Crystal  System  Functional  Result
gas-phase reaction Ir(MeCp)(CO)2 → Ir(MeCp)(CO) + CO  -  PBE0-D3(BJ)  r(Ir-C), leaving ligand, reactant geometry 1.843 angstrom; total WMBO to the leaving ligand 1.13; relaxed bond force constant k_relaxed for the bond that dissociates 439 N/m; total Bader charge of the departing ligand in the reactant complex -0.19 e; electronic dissociation energy to unrelaxed fragments 324 kJ mol⁻¹
the gas-phase reaction IrCp(C2H4)(CO) → IrCp(CO) + C2H4  -  PBE0-D3(BJ)  r(Ir-C), leaving ligand, reactant geometry 2.114 angstrom; total WMBO to the leaving ligand 1.18; total Bader charge of the departing ligand in the reactant complex -0.16 e; electronic dissociation energy to unrelaxed fragments 351 kJ mol⁻¹
the gas-phase reaction IrCp(C2Me2)(CO) → IrCp(C2Me2) + CO  C2Me2: 2-butyne  PBE0-D3(BJ)  r(Ir-C), leaving ligand, reactant geometry 1.809 angstrom; total WMBO to the leaving ligand 1.26; relaxed bond force constant k_relaxed for the bond that dissociates 472 N/m; total Bader charge of the departing ligand in the reactant complex -0.22 e; electronic dissociation energy to unrelaxed fragments 342 kJ mol⁻¹
gas-phase reaction IrCp(CO)(NMe3) → IrCp(NMe3) + CO  -  PBE0-D3(BJ)  r(Ir-C), leaving ligand, reactant geometry 1.802 angstrom; total WMBO to the leaving ligand 1.37; relaxed bond force constant k_relaxed for the bond that dissociates 501 N/m; total Bader charge of the departing ligand in the reactant complex -0.34 e; electronic dissociation energy to unrelaxed fragments 336 kJ mol⁻¹
the gas-phase reaction IrCp(CO)(PF3) → IrCp(PF3) + CO  -  PBE0-D3(BJ)  r(Ir-C), leaving ligand, reactant geometry 1.841 angstrom; total WMBO to the leaving ligand 1.15; relaxed bond force constant k_relaxed for the bond that dissociates 449 N/m; total Bader charge of the departing ligand in the reactant complex -0.20 e; electronic dissociation energy to unrelaxed fragments 337 kJ mol⁻¹